Pd2Ga3 (space group P-3m1)
functional: DFT-PBEsol
single-crystal elastic constant C33: 217.6 GPa
single-crystal elastic constant C44: 38.09 GPa
isotropic Poisson ratio (VRH): 0.340
polycrystalline P-wave velocity: 4.550 km s⁻¹
transverse elastic wave velocity in the polycrystal: 2.243 km s⁻¹
Debye temperature derived from elastic moduli: 297.1 K

hexagonal ZrPdGa (space group P-6m2, #187)
functional: DFT-PBEsol
single-crystal elastic constant C33: 159.1 GPa
single-crystal elastic constant C44: 47.31 GPa
direction-averaged Drude plasma frequency: 4.842 eV
unscreened plasma energy in the basal plane: 3.401 eV
bare c-axis plasma frequency ω_p,c: 6.870 eV
(ρλ)_avg over directions: 10.86 10⁻¹⁶ Ω m²

rhombohedral BaCaPtGa (space group R3m, #160)
functional: DFT-PBEsol
single-crystal elastic constant C33: 17.55 GPa
single-crystal elastic constant C44: 5.69 GPa
direction-averaged Drude plasma frequency: 3.302 eV
unscreened plasma energy in the basal plane: 3.578 eV
bare c-axis plasma frequency ω_p,c: 2.667 eV
(ρλ)_avg over directions: 18.73 10⁻¹⁶ Ω m²

tetragonal RbKMgH4 (space group I4mm, #107)
functional: DFT-PBEsol
single-crystal elastic constant C33: 37.26 GPa
single-crystal elastic constant C44: 12.11 GPa
isotropic Poisson ratio (VRH): 0.205
polycrystalline P-wave velocity: 4.434 km s⁻¹
transverse elastic wave velocity in the polycrystal: 2.701 km s⁻¹
Debye temperature derived from elastic moduli: 351.5 K

VGeP (space group P4/nmm)
functional: DFT-PBEsol
single-crystal elastic constant C33: 395.4 GPa
single-crystal elastic constant C44: 86.88 GPa
isotropic Poisson ratio (VRH): 0.211
polycrystalline P-wave velocity: 7.137 km s⁻¹
transverse elastic wave velocity in the polycrystal: 4.317 km s⁻¹
Debye temperature derived from elastic moduli: 591.3 K

tetragonal LaPdZnGe2 (space group I-4m2, #119)
functional: hybrid DFT (HSE06)
single-crystal elastic constant C33: 164.9 GPa
single-crystal elastic constant C44: 60.33 GPa
isotropic Poisson ratio (VRH): 0.274
polycrystalline P-wave velocity: 4.654 km s⁻¹
transverse elastic wave velocity in the polycrystal: 2.598 km s⁻¹
Debye temperature derived from elastic moduli: 320.8 K

tetragonal WNb6Pd (space group I4/mmm, #139)
functional: hybrid DFT (HSE06)
single-crystal elastic constant C33: 288.0 GPa
single-crystal elastic constant C44: 65.08 GPa
isotropic Poisson ratio (VRH): 0.352
polycrystalline P-wave velocity: 5.381 km s⁻¹
transverse elastic wave velocity in the polycrystal: 2.574 km s⁻¹
Debye temperature derived from elastic moduli: 334.1 K

tetragonal MoAu2Cu (space group P4/mmm, #123)
functional: DFT-PBEsol
single-crystal elastic constant C33: 234.8 GPa
single-crystal elastic constant C44: 99.57 GPa
isotropic Poisson ratio (VRH): 0.362
polycrystalline P-wave velocity: 4.320 km s⁻¹
transverse elastic wave velocity in the polycrystal: 2.009 km s⁻¹
Debye temperature derived from elastic moduli: 272.9 K

Pt2CdGa (space group P4/mmm)
functional: DFT-PBEsol
single-crystal elastic constant C33: 224.8 GPa
single-crystal elastic constant C44: 53.53 GPa
isotropic Poisson ratio (VRH): 0.382
polycrystalline P-wave velocity: 3.979 km s⁻¹
transverse elastic wave velocity in the polycrystal: 1.739 km s⁻¹
Debye temperature derived from elastic moduli: 233.8 K

tetragonal LaAgBi2 (space group P4/nmm, #129)
functional: hybrid DFT (HSE06)
single-crystal elastic constant C33: 61.23 GPa
single-crystal elastic constant C44: 31.65 GPa
isotropic Poisson ratio (VRH): 0.299
polycrystalline P-wave velocity: 3.104 km s⁻¹
transverse elastic wave velocity in the polycrystal: 1.661 km s⁻¹
Debye temperature derived from elastic moduli: 181.3 K

hexagonal Zr4InAl (space group P-6m2, #187)
functional: DFT-PBEsol
single-crystal elastic constant C33: 206.8 GPa
single-crystal elastic constant C44: 52.56 GPa
isotropic Poisson ratio (VRH): 0.292
polycrystalline P-wave velocity: 5.166 km s⁻¹
transverse elastic wave velocity in the polycrystal: 2.800 km s⁻¹
Debye temperature derived from elastic moduli: 338.1 K

TaNbPd2 (space group P4/mmm)
functional: DFT-PBEsol
single-crystal elastic constant C33: 357.6 GPa
single-crystal elastic constant C44: 127.2 GPa
direction-averaged Drude plasma frequency: 6.420 eV
unscreened plasma energy in the basal plane: 6.337 eV
bare c-axis plasma frequency ω_p,c: 6.582 eV
(ρλ)_avg over directions: 7.227 10⁻¹⁶ Ω m²

tetragonal MgRh2NiC (space group P4/mmm, #123)
functional: hybrid DFT (HSE06)
single-crystal elastic constant C33: 340.9 GPa
single-crystal elastic constant C44: 80.42 GPa
isotropic Poisson ratio (VRH): 0.293
polycrystalline P-wave velocity: 6.559 km s⁻¹
transverse elastic wave velocity in the polycrystal: 3.546 km s⁻¹
Debye temperature derived from elastic moduli: 512.5 K

tetragonal MgAg2GeS4 (space group P-42m, #111)
functional: DFT-PBEsol
single-crystal elastic constant C33: 80.61 GPa
single-crystal elastic constant C44: 26.08 GPa
isotropic Poisson ratio (VRH): 0.373
polycrystalline P-wave velocity: 4.594 km s⁻¹
transverse elastic wave velocity in the polycrystal: 2.069 km s⁻¹
Debye temperature derived from elastic moduli: 248.7 K

tetragonal BaCdGa3 (space group I-4m2, #119)
functional: DFT-PBEsol
single-crystal elastic constant C33: 84.21 GPa
single-crystal elastic constant C44: 41.94 GPa
isotropic Poisson ratio (VRH): 0.251
polycrystalline P-wave velocity: 3.727 km s⁻¹
transverse elastic wave velocity in the polycrystal: 2.150 km s⁻¹
Debye temperature derived from elastic moduli: 250.2 K

trigonal NbWS3Te (space group P3m1, #156)
functional: r2SCAN+D3(BJ)
single-crystal elastic constant C33: 63.29 GPa
single-crystal elastic constant C44: 12.04 GPa
isotropic Poisson ratio (VRH): 0.251